First-principles data

When the potassium lead telluride K2Pb2Te3 (space group C2/c, no. 15) is calculated with r2SCAN+rVV10, the average volume per atom is 38.7 Å^3/atom.

We ran r2SCAN+rVV10 on a (100)-oriented surface of RaNbO2N (space group P4/mmm, no. 123) (atoms: as cut) and found that its ionisation potential from a semi-local functional is 2.82 eV and its semi-local DFT electron affinity (EA) is 2.57 eV.